Simulation summary

At the r2SCAN+rVV10 level, the reaction Al* + 3 F* + 3 H2(g) → Al vacancy + AlH3(g) + 3 HF(g) at a top Al atom (originally bonded to 5 F) on a-AlF<sub>3</sub> (1.39 nm² cell) (remark: this method missed its lab check on which materials etch; one site of one small amorphous model) shows an overall reaction energy per removed atom of 9.74 eV.
According to ωB97M-V//r2SCAN+rVV10, the reaction Zr* + 4 F* + 4 SiCl4(g) → Zr vacancy + ZrCl4(g) + 4 SiFCl3(g) at a top Zr atom (originally bonded to already come out onto the surface, 6.4 Å from its site, and has 6 F) on fluorinated monoclinic ZrO2(-111), with 18.0 F per nm² (in a rebuilt form of the surface, 1.33 nm² cell) (remark: r2SCAN+rVV10 missed its lab check on which materials etch; the surface has many rebuilt forms, and lower ones may exist; the surface is metastable, as it has a lower form) has an overall reaction energy per removed atom of 1.32 eV.
According to rev-vdW-DF2//r2SCAN+rVV10, the reaction Hf* + 4 Hhfac(g) → Hf vacancy holding 4 H + Hf(hfac)4(g) at a top Hf atom (originally bonded to 5 O) on clean amorphous HfO<sub>2</sub> surface (1.19 nm² cell) (remark: r2SCAN+rVV10 missed its lab check on which materials etch; one patch of a glass that a learned potential made) has an overall reaction energy per removed atom of -4.04 eV.
According to RPBE//r2SCAN+rVV10, the reaction Zr* + 4 F* + HNMe2(g) → Zr vacancy + ZrF3(NMe2)(g) + HF(g) at a top Zr atom (originally bonded to 6 F) on β-ZrF4(-111) (1.80 nm² cell) (remark: r2SCAN+rVV10 missed its lab check on which materials etch) has an overall reaction energy per removed atom of 1.72 eV.
At the ωB97M-V//r2SCAN+rVV10 level, the reaction Al* + 3 F* + 3 Zn(C2H5)2(g) → Al vacancy + Al(C2H5)3(g) + 3 ZnF(C2H5)(g) at a top Al atom (originally bonded to 3 O and 3 F) on fluorinated α-Al<sub>2</sub>O<sub>3</sub>(0001) with 15.3 F/nm² (1.37 nm² cell) (remark: r2SCAN+rVV10 missed its lab check on which materials etch) shows an overall reaction energy per removed atom of 6.96 eV.
At the ωB97M-V//r2SCAN+rVV10 level, the reaction Al* + 3 F* + PMe3(g) → Al vacancy + AlF3(PMe3)(g) at a top Al atom (originally bonded to 4 F and 2 O) on a-AlOF (in a rebuilt form of the surface, 1.39 nm² cell) (remark: not checked against measurements; one site of one small amorphous model) shows an overall reaction energy per removed atom of 3.87 eV.
According to ωB97M-V//r2SCAN+rVV10, the reaction Fe* + 3 Hacac(g) → Fe vacancy holding 3 H + Fe(acac)3(g) at a top Fe atom (originally bonded to 5 O) on clean α-Fe<sub>2</sub>O<sub>3</sub>(01-12) (1.35 nm² cell) (remark: r2SCAN+rVV10 missed its lab check on which materials etch; another spin state is close in energy) has an overall reaction energy per removed atom of -1.92 eV.
At the rev-vdW-DF2//r2SCAN+rVV10 level, the etch reaction NiCl2(s) + Hdmae(g) → NiCl(dmae)(g) + HCl(g) (dmae = 2-dimethylaminoethoxide) of NiCl<sub>2</sub> bulk (R-3m) (remark: only r2SCAN+rVV10 has a lab check's verdict) shows an overall reaction energy per removed atom of 1.74 eV.
At the ωB97M-V//r2SCAN+rVV10 level, the etch reaction InF3(s) + 2 CH4(g) → InF(CH3)2(g) + 2 HF(g) of InF<sub>3</sub> bulk (R-3c) (remark: only r2SCAN+rVV10 has a lab check's verdict) shows an overall reaction energy per removed atom of 4.70 eV.
According to HSE06-D3(BJ)//r2SCAN+rVV10, the reaction Hf* + 4 F* + SiH4(g) → Hf vacancy + HfHF3(g) + SiH3F(g) at a top Hf atom (originally bonded to 6 F) on HfF<sub>4</sub> surface with (100) orientation (1.52 nm² cell) (remark: r2SCAN+rVV10 missed its lab check on which materials etch) has an overall reaction energy per removed atom of 4.18 eV.
At the HSE06-D3(BJ)//r2SCAN+rVV10 level, the reaction Ti* + 4 F* + CH4(g) → Ti vacancy + TiF3(CH3)(g) + HF(g) at a top Ti atom (originally bonded to 4 O and 2 F) on fluorinated anatase TiO<sub>2</sub>(101) with an F coverage of 10.3 nm⁻² (1.16 nm² cell) (remark: r2SCAN+rVV10 missed its lab check on which materials etch) shows an overall reaction energy per removed atom of 5.57 eV.
At the r2SCAN+rVV10 level, the etch reaction ZnO(s) + 2 HCl(g) + NMe3(g) → ZnCl2(NMe3)(g) + H2O(g) of bulk ZnO (P63mc) shows an overall reaction energy per removed atom of -1.04 eV.